DFT results

WCoNiRu (Pmmm)
functional: DFT (r2SCAN)
width of hyperbolic range: 0.00 eV
mean interband ε2 from 800 to 2500 nm: 63

Ba3Sc2O7 (I4/mmm)
functional: DFT (r2SCAN)
plasma frequency: 1.59 eV
rms Fermi velocity: 1.53 ×10⁵ m/s
resistivity times mean free path: 32.0 ×10⁻¹⁶ Ω m²
lowest plasma frequency: 1.28 eV
highest plasma frequency: 1.72 eV
resistivity times mean free path along best axis: 28.0 ×10⁻¹⁶ Ω m²